According to LDA on r²SCAN+rVV10 geometries, a free-standing (100) slab of polar orthorhombic (Pca21) Hf$_{0.5}$Zr$_{0.5}$O$_{2}$ with 6 cation layers (P ∥ c, alternating Hf/Zr planes, 2 H$_{2}$O(ads)/26 Å² on each face) (remark: not checked against measurements; sensitive to the arrangement of H) has a difference in vacuum energy level, positively poled face minus negatively poled face of -0.33 eV.